DFT results

r2SCAN predicts that SiP (No. 84) has a density ρ of 2.01 g/cm^3, a decomposition energy (negative if stable) of 26 meV per atom and a cohesive energy of the solid of 4.18 eV per atom. Measurements on SiP (Cmc21) find a density of 2.4 g/cm³ (powder).
r2SCAN+rVV10 gives Sc27Os9C34 (No. 8) a density ρ of 6.72 g/cm^3, a decomposition energy (negative if stable) of 32 meV per atom, a cohesive energy of the solid of 7.02 eV per atom and an electronic density of states at the Fermi level N(E_F) of 0.25 per eV per atom.
r2SCAN+rVV10 predicts that BeCl2 (No. 137) has a density ρ of 2.21 g/cm^3, a decomposition energy (negative if stable) of 14 meV per atom and a cohesive energy of the solid of 3.86 eV per atom. When BeCl2 (phase not stated) is measured, the density is 1.899 g/cm³ (298 K) and the cohesive energy is 3.66 eV per atom (heats of formation).
rev-vdW-DF2 predicts that In2Ta3Se6 (No. 187) has a density ρ of 8.31 g/cm^3, a decomposition energy (negative if stable) of 11 meV per atom and an electronic density of states at the Fermi level N(E_F) of 0.33 per eV per atom.